First-principles data

HSE06@PBE run on Bi2Si3O9 (P63/m), Hf substituting for Bi, 1 in 4 finished: calculated largest Eg near the Fermi energy = 2.628 eV, calculated E_gap (HOMO-LUMO) = 1.330 eV, largest single-site spin moment (m_max) = 0.275 Bohr magnetons
PBEsol run on yttrium(III) phosphide (I4/mmm, #139) finished: ρ0λ along c = 54.51 10⁻¹⁶ Ω m²
LDA run on ZrTiSe2Te2 (Pm), sheet, 3 layers (remark: doubtful) finished: density of electronic states g(E) within roughly 0.2 eV on either side of the Fermi level = 0.290 states/eV per atom
GFN1-xTB (tight binding) run on AlGa3P3Sb (Pmm2, #25) finished: G_VRH = 34.10 GPa, VRH Young's modulus = 87.42 GPa, largest normal-mode wavenumber at the simulation cell's Brillouin-zone center = 367.9 cm^-1
PBE run on Li2NO6P (R32, #155) finished: lattice constant a = 4.951 angstrom, unit-cell parameter c = 15.57 angstrom
PBEsol run on zinc-blende silver monobromide finished: bulk elastic modulus = 37 GPa; vs observed: AgBr (phase not stated): bulk modulus = 41.95 GPa (195 K)
rVV10 run on Si8TaTi2Zr (Pmm2, #25), Sb_Si (site 4 of 8), 12.5% Sb finished: density of electronic states g(E) within roughly 0.4 eV on either side of the Fermi level = 0.479 states/eV per atom
HSE06@PBE run on LaNbO8Si2 (I-4m2, #119), (100) slab, 10.3 Å film finished: EA = 3.71 eV
rev-vdW-DF2 run on ordered GaTe0.5S0.5 (R3m, #160) (remark: without LO-TO splitting) finished: maximum zone-center phonon frequency (no LO-TO splitting) = 295 cm^-1
HSE06@PBE run on SSeSn (P21/m, #11), sheet, 1 layer finished: ionization potential (IP) = 6.65 eV
r2SCAN run on arsenic (Cmce, #64), sheet, 5 layers finished: electron work function = 4.37 eV; vs observed: As (R-3m): work function = 4.79 eV (photoelectric)
PW91 run on HfO4V (Pc, #7), (010) slab, 4.9 Å film (remark: doubtful: it includes the strain energy of another functional's geometry) finished: surface formation energy = 0.79 J m-2
rev-vdW-DF2 run on AlBN2 (Cm), C substituting for N (4-fold site), 1 in 16 finished: lattice constant a = 5.739 angstrom, lattice parameter b = 2.702 angstrom, unit-cell parameter c = 4.879 angstrom, ⟨dNN⟩ at the dopant site = 1.543 angstrom, relative change in mean atomic volume = 1.375 %
PBEsol run on 3C-carborundum, B_C, 1 in 16 (remark: doubtful) finished: total spin magnetic moment of the cell = 0.329 Bohr magnetons, largest single-site spin moment (m_max) = 0.049 Bohr magnetons
PBE run on AlRu2Ta (P4/mmm, #123), (110) slab, 6.6 Å film finished: surface formation energy = 2.42 J m-2
PBEsol run on BiCu2S4Sb (Pmn21, #31) finished: V/N = 20.6 Å³ per atom
HSEsol run on dipotassium hexachloropalladate (Fm-3m, #225), Se_Cl, 1 in 24 (remark: doubtful) finished: total spin magnetic moment of the cell = 3 Bohr magnetons, largest single-site spin moment (m_max) = 1.054 Bohr magnetons
PBE run on CGeSi2 (P3m1, #156), As_C (site 1 of 2), 1 in 8 finished: density of electronic states g(E) within roughly 0.4 eV on either side of the Fermi level = 0.144 states/eV per atom
PBEsol run on gold, (311) film, about 9 Å thick finished: electron work function = 5.15 eV
HSE06@PBE run on ordered Si0.5Ge0.5 (P-6m2, #187), (0001) slab, 6.5 Å film, hydrogen-capped finished: ionization potential (IP) = 4.90 eV
PBEsol run on ordered In0.75Al0.25P (Pmm2, #25), V_Al⁰, 32-atom cell (remark: doubtful: the moment doesn't fit the electron count, so bands are partly filled on this k-mesh) finished: total spin magnetic moment of the cell = 1.888 Bohr magnetons, largest single-site spin moment (m_max) = 0.326 Bohr magnetons
rev-vdW-DF2 run on Ti2OSSe (P-6m2) finished: density of electronic states g(E) within roughly 0.4 eV on either side of the Fermi level = 0.661 states/eV per atom
PBE run on GeSb2SnTe5 (Cm, #8), V_Sn⁰, 36-atom cell finished: calculated E_gap (HOMO-LUMO) = 0.000 eV
r2SCAN run on Pt2GeSi (Pm), neutral Ge-on-Si antisite (site 4 of 4), 32-atom cell finished: density of electronic states g(E) within roughly 0.4 eV on either side of the Fermi level = 0.246 states/eV per atom
PBE run on Au2Ba3 (R-3, #148), C_i⁰, 30-atom cell, Ba-rich (remark: doubtful: it includes the strain energy of another functional's geometry) finished: defect formation enthalpy ΔHf = 1.43 eV
PBEsol run on CdHgS4Zn2 (P-42m, #111) finished: V/N = 22.3 Å³ per atom
PBE run on CaB2PtO6 (R-3) finished: lattice constant a = 4.843 angstrom, unit-cell parameter c = 16.21 angstrom
PET-OMAD-S (machine-learned potential) run on HPSr2 (P3m1, #156), (11-20) slab, 4.4 Å film finished: surface formation energy = 0.52 J m-2
PBE run on AsNb2O10P (P-4m2, #115) finished: εs = 13.3
r2SCAN run on In2Ga2AlP5 (R3m), (11-20) surface, 8.0 Å film finished: ionization potential (IP) = 5.65 eV
PBE run on NbW (Cmmm, #65), (010) slab, 13.7 Å film finished: calculated E_gap = 0.00 eV
HSE06@PBE run on ordered K2Se0.5Te0.5 (R-3m, #166), (11-20) slab, 11.1 Å film finished: calculated E_gap = 2.51 eV